First-principles data

r2SCAN+rVV10 predicts that wurtzite AlN with Sr on 25% of the cation sites and Hf on 25% of the cation sites (stress-free, one quasi-random Al24Sr12Hf12N48 cell, uniform polarization reversal through the layered hexagonal structure) has a mean anion travel with respect to the cation sublattice of 1.079 Å and a path-averaged dynamical charge of the anion of -3.06 e.

r2SCAN ΔSCF on r2SCAN+rVV10 geometries predicts that a surface Ni atom (bonded to 9 Ni, and to O of the adsorbate; 0.1 Å above the adsorbate-free surface's top heavy atom; one of 2 alike) beside the adsorbed product of the step MoO2Cl2 → MoO2Cl* + Cl* on bare Ni(111) (coverage 1.20 per nm²) (remark: its lab check passed, but had no case like this; its calibration, in a metal, may not carry over; the product may have lower forms; about the mean of a spin-split line) has a Ni 2p3/2 BE (vs. EF, one-point calibration to experiment) of 852.10 eV.

RPBE//r2SCAN+rVV10 gives the removal of one surface atom as GaO(g) on GaAs (110) surface, bare before adsorption, with 4.4 × 10¹⁴ O atoms/cm² adsorbed (periodic surface cell, 1.35 nm² in area) (remark: not checked against measurements; a rebuilt layer, which a real surface needn't reach; an upper bound) a lowest removal energy found among the sites, with any ligands supplied by the surface of 5.11 eV.

r2SCAN+rVV10 predicts that the reaction SiCl4(g) → SiCl3* + Cl* (dissociative adsorption) at the two atoms of one dimer (bare Ge and bare Ge) on otherwise Cl-saturated Ge(001)(2×1) (slab model with a 2.56 nm² lateral cell) (remark: not checked against measurements) has an adsorption energy before reaction (negative if bound) of -0.62 eV and an overall reaction energy, from the separated reactants to the product of -1.33 eV.

HISS gives interstitially incorporated H close to where an amorphous Al2O3 film meets bixbyite-phase In2O3(001) (interface 1, 2.1 Å deep in bixbyite In2O3, binds 1 O when in charge state +1 and 1 In when in charge state -1) (remark: one site in one model; not converged with the cell's size; its depth differs with its charge; the same calculation in HSE06 missed its lab check) an effective correlation energy U (negative for negative-U behavior), charge state 0 of -3.41 eV.

PBE0-D3(BJ)/SMD//B3LYP-D4 gives F⁻ attack, with NH4⁺, on the Si-Si bond of Si(OH)2-Si in water, at an edge site of a ten-atom Si cluster capped with H that models a Si(100) surface (associative route in 1 M pre-associated etchant with 3 extra explicit solvent waters) (remark: this method missed its lab check) a ΔG of the product complex vs. separated reactants (25 °C) of -47.7 kJ mol⁻¹.

r2SCAN gives Rh2Si (Pnma) (Co2Si-type, b < a < c, (010)[001] shear, all other stress components relaxed) a lowest Christoffel eigenvalue ρv² over all propagation directions at 21% shear strain of 8.6 GPa.

G0W0@ωB97X-D3(BJ)//ωB97X-D3(BJ) predicts that gaseous GaCl3(OH2) (name: aquatrichlorogallium) (remark: not checked against measurements) has a negative of the energy of occupied level 8 relative to vacuum, counted from the highest, degenerate levels grouped of 21.5 eV, a negative of the energy of occupied level 9 relative to vacuum, counted from the highest, degenerate levels grouped of 24.5 eV, a negative of the energy of occupied level 10 relative to vacuum, counted from the highest, degenerate levels grouped of 25.2 eV, a negative of the energy of occupied level 11 relative to vacuum, counted from the highest, degenerate levels grouped of 27.7 eV, a negative of the energy of occupied level 12 relative to vacuum, counted from the highest, degenerate levels grouped of 27.8 eV and a negative of the energy of occupied level 13 relative to vacuum, counted from the highest, degenerate levels grouped of 35.2 eV.